* low-cristobalite SiO2(101) with 4.9 single silanol groups per square nanometre, reaction O-Hf(MeCp)2(OMe)* + H2O → O-Hf(MeCp)2(OH)* + MeOH (co-reactant's ligand exchange; following O-H* + Hf(MeCp)2Me(OMe) → O-Hf(MeCp)2(OMe)* + CH4; the grafted Hf is bonded to one O of the surface), slab model with a 1.63 nm² lateral cell: transition-state theory on HSE06-D3(BJ)//r²SCAN+rVV10 (remark: r2SCAN+rVV10 missed its lab check on barriers; a higher saddle may lie on the way) log10(rate/s⁻¹) per free site from the gas at 1 Torr, 100 °C -8.6, log10(rate/s⁻¹) per free site from the gas at 1 Torr, 200 °C -6.6, log10(rate/s⁻¹) per free site from the gas at 1 Torr, 300 °C -5.2, log10(rate/s⁻¹) per free site from the gas at 1 Torr, 400 °C -4.3, log k (base 10, s⁻¹) referenced to the adsorbed state, T = 100 °C -6.9, log k (base 10, s⁻¹) referenced to the adsorbed state, T = 200 °C -3.0
* TiC (No. 225), randomly distributed substitutional O on C sites, 6% of C sites, equivalent to 2.9 per 100 total lattice sites, no thermal vibrations, isotropic average: r²SCAN + Kubo-Greenwood on PBEsol geometries (remark: not checked against measurements; over 15% unsure, as the sampled cells differ; the extrapolation to zero broadening is over 20% unsure) residual electrical resistivity 36.5 μΩ cm, residual electrical resistivity normalized by defect concentration 13 μΩ cm per % of sites
* freestanding Hf0.5Zr0.5O2 membrane with (100) faces and 6 cation layers, derived from the monoclinic P21/c polymorph, alternating Hf/Zr layers, coverage of 1 HF per 27 Å² surface cell on each side: HSE06 on r²SCAN+rVV10 geometries (remark: not checked against measurements; sensitive to the arrangement of H; the k-mesh can miss a band edge) E_ea relative to the bulk conduction-band edge (mean of both sides) 3.73 eV
* gas-phase reaction Y(OEt)3 + H2O → Y(OH)(OEt)2 + EtOH: ωB97M-V//PBE0-D3(BJ) (remark: not checked against measurements; the saddle lies below the separated products; the reactants first form a complex; the barrier from the reactants' complex may be much higher) Δ‡H (one step, 298 K, from separated reactants) -77.3 kJ mol⁻¹, Gibbs free energy of activation at 298 K and 1 bar (one step, relative to separated reactants) -27 kJ mol⁻¹, Gibbs free energy of activation at 500 K and 1 bar (one step, relative to separated reactants) 8 kJ mol⁻¹, Gibbs free energy of activation at 700 K and 1 bar (one step, relative to separated reactants) 43 kJ mol⁻¹
* SrCa2In2Ge (No. 63), crystal structure from r²SCAN, cell edges a, b, c in order of increasing length: r²SCAN + SOC + Boltzmann transport with a constant relaxation time (remark: the same calculation in r2SCAN missed its lab check on Hall coefficients for a constant mean free path; so anisotropic that a polycrystal's value can lie far from the mean) ordinary R_H at 295 K (H ∥ a, low-field limit, negative if electron-like) 18.8 ×10⁻¹⁰ m³/C, weak-field ordinary Hall coefficient at 295 K with the magnetic field along the b axis -4.01 ×10⁻¹⁰ m³/C, ordinary part of the weak-field Hall coefficient at 295 K for H//c (R_H < 0 if electron-like) -10.4 ×10⁻¹⁰ m³/C, ordinary ⟨R_H⟩ (295 K, B → 0, orientation average) 1.47 ×10⁻¹⁰ m³/C
* loss of one I atom from adsorbed AlFI2 to the surface, forming AlFI* and I*, on Al-terminated Al3Ta(110): RPBE//rev-vdW-DF2 (remark: this method puts whole depositions too far uphill) reaction energy E_rxn, non-interacting separate adsorbates 0.36 eV
* a-In–Ga–Zn–O with cation ratio In:Ga:Zn = 2:3:1, O atom (neighbours Ga at 1.84 Å (which has 3 O), In at 2.09 Å (5 O), In at 2.15 Å (6 O); 3.53 Å from the defect) at an O vacancy holding one H (charge 0; as H on metal; the missing O was bonded to 1 In and 2 Ga; nearest metals Ga at 1.9 Å, In at 1.9 Å, Ga at 2.1 Å, Ga at 3.1 Å and Ga at 3.6 Å): HSE06 on r²SCAN geometries (remark: a learned potential made the glass; this form is never the stable one in HSE06) s-orbital spin population in the atom's PAW sphere 0.005 electrons, p-orbital spin population in the atom's PAW sphere 0.056 electrons
* otherwise H-passivated (110) surface of Si, band of the bend of SiH bonded to Ge and two Si (2 modes per cell) at the reacting site before the step GeH3* → GeH* + H2(g) (at two bonded surface atoms (Ge-GeH3 and Ge-H)), computational cell 1.3 nm² in area: rev-vdW-DF2 (remark: not checked against measurements) IR intensity per cell with the field normal to the surface 1.1 km/mol